Calculated properties

## Mg<sub>4</sub>IrPtAl<sub>2</sub> (P-6m2), (11-20) slab, 4.3 Å thin film
SG4 results
D(E) averaged from about 0.2 eV below to about 0.2 eV above E<sub>F</sub>: 0.610 states/eV per atom

## Rb<sub>2</sub>SrCdAs<sub>2</sub> (P-4m2), neutral Cd-on-Sr antisite, 24-atom supercell, referenced to the pure elements
PET-OMat-S (machine-learned potential) results
E<sub>f</sub>: 1.50 eV

## Sc6GeS5 (C2/m), (010) surface, 5.5 Å film
SevenNet-0 (machine-learned potential) results
surface energy per unit area: 0.98 J/m^2

## Cu<sub>2</sub>SiSSe<sub>2</sub> (Cmc2<sub>1</sub>)
MACE-MPA-0 (machine-learned potential) results
K<sub>0</sub>: 65 GPa

## SrLaAuGe (F-43m), (110) slab, 7.9 Å thin film
DFT (r2SCAN) results
D(E) averaged from about 0.2 eV below to about 0.2 eV above E<sub>F</sub>: 0.205 states/eV per atom

## Ta<sub>3</sub>As (I-4), (110) slab, 14.5 Å thin film
hybrid DFT (HSE06) results
calculated band-gap energy: 0.00 eV

## Hf<sub>4</sub>Sb<sub>2</sub>AsP, (11-20) slab, thickness ~8 Å, B replacing the outermost P atoms
DFT (PBEsol) results
mean nearest-neighbour (NN) spacing: 2.549 Å
vertical distance between the top and bottom atoms: 6.334 Å
minimum distance d<sub>min</sub> from a substitution site to any atom in the rest of the slab: 2.284 Å

## CrWB<sub>8</sub> (Pmmm)
MACE-MPA-0 (machine-learned potential) results
G<sub>VRH</sub>: 214.5 GPa
E<sub>Hill</sub>: 523.1 GPa
highest Γ-point phonon frequency of the simulation cell: 897.8 cm-1
mixing enthalpy with respect to Pnnm CrB<sub>4</sub> and Pnnm WB<sub>4</sub>: -7.782 meV/atom
Poisson's ratio (Voigt–Reuss–Hill average): 0.219
longitudinal sound speed in the polycrystalline material: 9.509 km s⁻¹

## A15 Mo3Sn (Pm-3n), Sc substituting for Mo, 1 in 24
DFT (PBEsol) results
substitution energy: -0.81 eV

## Rb<sub>2</sub>In<sub>2</sub>As<sub>2</sub>O (C2/m)
DFT-LDA results
remark: doubtful
hole conductivity effective mass (directional harmonic mean): 0.316 m_e

## Ti<sub>4</sub>SnN<sub>2</sub>O (P-6m2), neutral Ti monovacancy (3-fold site), simulation box of 32 atoms
DFT (PBEsol) results
D(E) averaged from about 0.4 eV below to about 0.4 eV above E<sub>F</sub>: 0.481 states/eV per atom

## Zr<sub>8</sub>Cu (I4/mmm), (001) slab, 6.3 Å thin film
hybrid DFT (HSE06) results
remark: doubtful: it includes the strain energy of another functional's geometry
surface energy per unit area: 1.50 J/m^2

## CN5H4Cl (Cc), Te substituting for Cl, 1 in 4
DFT (PBEsol) results
lattice parameter along the a axis: 5.474 Å
cell parameter along the b axis: 10.78 Å
cell length c: 10.11 Å
mean dopant-site bond length (CN = 4): 2.463 Å
relative change in volume per atom: 4.711 %

## LaMn<sub>2</sub>GeSi (I4mm), (100) slab, 8.0 Å thin film
SevenNet-0 (machine-learned potential) results
surface energy per unit area: 1.29 J/m^2

## Zr<sub>4</sub>N<sub>5</sub> (C2/m), (001) slab, 13.6 Å thin film
DFT (PBEsol) results
vacuum work function: 3.65 eV

## Ag<sub>2</sub>CdSiSSe<sub>3</sub> (Cm), Sb substitutional on Cd, substituted fraction x = 1/4
hybrid DFT (HSE06) results
calculated electronic gap between occupied and empty levels: 0.000 eV

## CoNi<sub>2</sub>Al<sub>2</sub>, (001) slab, ≈7-Å-thick layer with the outermost Ni substituted by Ag, indices in the ordered crystal's lattice basis
hybrid DFT (HSE06) results
calculated band-gap energy: 0.00 eV

## PtZn3 (Pmmn), Pd substituting for Pt, 1 in 8
DFT (PBEsol) results
D(E) averaged from about 0.4 eV below to about 0.4 eV above E<sub>F</sub>: 0.273 states/eV per atom

## Ta<sub>3</sub>W<sub>3</sub>Mo<sub>2</sub> (Amm2), Nb substitutional on Ta (next to 2 Mo, 2 Ta and 4 W), substituted fraction x = 1/12
PET-MAD-S 1.6 (machine-learned potential) results
substitution energy: 0.09 eV

## Ba<sub>3</sub>In<sub>2</sub>Ge<sub>2</sub> (Immm), (100) slab, 6.7 Å thin film
hybrid DFT (HSE06) results
D(E) averaged from about 0.2 eV below to about 0.2 eV above E<sub>F</sub>: 0.516 states/eV per atom

## MgCo6SbAs3 (P-6m2), neutral Mg-on-Co antisite (4-fold site), 33-atom cell
DFT (PBEsol) results
D(E) averaged from about 0.4 eV below to about 0.4 eV above E<sub>F</sub>: 0.710 states/eV per atom
total spin moment per cell: 0.001 μ_B
largest on-site spin moment: 0.000 μ_B

## Pd7In (I4/mmm), (100) surface, 9.8 Å film
hybrid DFT (HSE06) results
D(E) averaged from about 0.2 eV below to about 0.2 eV above E<sub>F</sub>: 0.692 states/eV per atom

## Ru<sub>5</sub>Ni<sub>3</sub> (P-6m2), (11-20) slab, 4.0 Å thin film
r²SCAN+rVV10 results
vacuum work function: 4.49 eV

## TiNiSi (P-62m), (10-10) slab, 20.9 Å thin film
DFT (PBEsol) results
calculated band-gap energy: 0.00 eV